Simulation summary

1. intermediate in the mechanism of Ir(SiHCl2)(CO)3 + HCl formation from IrCl(CO)3 + SiH2Cl2 by vapor-phase silylation, singlet, whose only reacting bonds are the old Ir-Cl and the new Ir-Si: PW6B95-D3(BJ)//ωB97X-D3(BJ) (remark: not checked against measurements) relative enthalpy at 298 K (vs. separated reactants) -58.9 kJ mol⁻¹
2. adsorbate-free Co(0001), Mo atom (bonded to O and 4 Cl, and to 2 Co of the surface) of intact adsorbed MoOCl4, coverage 1.19 per nm²: PBEsol ΔSCF on r2SCAN+rVV10 geometries (remark: its lab check passed, but had no case like this; its calibration, in a metal, may not carry over; at best metastable, as a reacted form is lower; about the mean of a spin-split line; less sure for a transition metal in a compound) Mo 3d5/2 BE (vs. E_F, one-point calibration to experiment) 228.61 eV
3. 4H-silicon carbide (P6_3mc), Fe_i defect, 4H polytype, charge -2: r2SCAN ⟨q_Bader⟩ over 4 C atoms at 2.0 Å from the defect centre -2.71 e, ⟨q_Bader⟩ over 6 Si atoms at 2.2 Å from the defect centre 2.63 e, ⟨q_Bader⟩ over 5 C atoms at 3.6 Å from the defect centre -2.75 e, ⟨q_Bader⟩ over 3 Si atoms at 3.8 Å from the defect centre 2.77 e
4. adsorbed NH2NH on Mo(321) (cyclopentadienyl precoverage 2.4 nm⁻²), 1.67 nm² cell: optB88-vdW//rev-vdW-DF2 (remark: the same calculation in rev-vdW-DF2 missed its lab check on clean surfaces; the layer has a lower arrangement that the search missed; the clean surface's cell may differ in width) change in adsorption energy relative to the clean surface (positive = weaker binding) 0.56 eV
5. hydroxylated monoclinic HfO2(001) surface (7.6 bridging OH/nm²), C atom (in C11H24HfN3; bonded to H, 2 C and Hf; one of 5 alike) of reacted HfCp(NMe2)3 (turned into C11H24HfN3 (with H from the slab, on Hf and O)), coverage 0.95 per nm²: HSE06 ΔSCF on r2SCAN+rVV10 geometries (remark: not checked against measurements; other products may be lower) shift in carbon 1s binding energy from that of carbon bonded to H, 2 C and Hf in gaseous cyclopentadienyltris(dimethylamido)hafnium 0.13 eV
6. α-cristobalite SiO2(101) with 4.9 single silanols per nm², band of the O-H stretch of hydrogen-bonded OH bonded to Si (the 2nd highest in wavenumber of 3 such; one mode per cell) at the reacting site after the step O-H* + Si(nPr)(OMe)3 → O-Si(OMe)3* + C3H8, 1.6 nm² cell: r2SCAN+rVV10 (remark: such values missed their lab check in r2SCAN+rVV10; the product may have lower forms; rough for a hydrogen-bonded group) anharmonic wavenumber estimated from a Morse potential 3343 1/cm
7. amorphous Ga-Zn oxide (Ga:Zn = 1:2), O atom (bonded to 1 Ga and 3 Zn; 3.41 Å from the defect) at an O vacancy (charge +2; the missing O was bonded to 1 Ga and 2 Zn; nearest metals Zn at 1.8 Å, Ga at 1.9 Å, Zn at 2.2 Å, Ga at 3.1 Å and Zn at 3.4 Å): r2SCAN (remark: not checked against measurements; a learned potential made the glass; includes a lasting rearrangement of the glass; without the cell's charged background, about 0.2 eV higher per unit of positive charge; with the core hole its sign may differ) O 1s binding energy shift without final-state effects, relative to the O average in the defect-free film 0.70 eV, defect-induced initial-state shift in the O 1s binding energy of the same atom 0.34 eV
8. InAl3As4 (P-43m), Sr on In's site, an ordered alloy: r2SCAN net atomic charge of Sr from Bader analysis, defect charge state -1 1.40 e
9. S vacancy with added F near the interface of amorphous HfO2 on monolayer MoS2, 1.5 Å into the monolayer MoS2 from interface 1: HSE06+D3(BJ) (remark: one site in one model; one charge is only metastable; this method missed its lab check) defect level (-1/-2) above the valence band edge of monolayer MoS2 2.45 eV
10. V_N–S pair near the Si3N4/GaN heterointerface on the polar faces, 1.4 Å into the GaN from interface 1, the Ga face, (0001), of GaN against Si3N4: HSE06 (remark: one site in one model) net magnetic moment (spin only) in charge state -1 0.00 μ_B, minimum bond length at the S atom (S–Ga bond), charge state -1 2.191 Å, Q(S) from IAO analysis, charge state -1 -0.14 e
11. amorphous In-Ga-Zn oxide (In:Ga:Zn = 1:3:2), O atom (bonded to 1 In and 2 Ga; 3.04 Å from the defect) at an O vacancy with one H 2.2 Å away (charge -1; as H on metal; the missing O was bonded to 3 Ga; the metals nearest to the vacant site are Ga at 1.6 Å, Ga at 1.6 Å, Ga at 2.5 Å, Ga at 3.2 Å and Ga at 3.3 Å): HSE06 on r2SCAN geometries (remark: such values missed their lab check; a learned potential made the glass; metals trap two of the electrons, and in HSE06 such forms are almost never as stable as charge +1) C_Q(¹⁷O) 6.19 MHz
12. individual Cu adatom at the Ti(0001) B-step with triangular microfacets: transition-state theory on PBEsol (remark: the same calculation in r2SCAN+rVV10 missed its lab check on barriers; the prefactor is assumed, and may be tenfold off) rate constant k(25 °C) per path for descent of the step by the exchange mechanism 1.1e+08 s⁻¹, rate constant k(100 °C) per path for descent of the step by the exchange mechanism 7.5e+08 s⁻¹, rate constant k(250 °C) per path for descent of the step by the exchange mechanism 6.9e+09 s⁻¹, rate constant k(400 °C) per path for descent of the step by the exchange mechanism 2.3e+10 s⁻¹